DFT results

With DFT-r2SCAN, we obtain for BaHgS2 (Pmc21) (temperature: 50) a c-axis κ_lat at 50 K from first-principles Boltzmann transport (r²SCAN) of 7.29 W/(m K).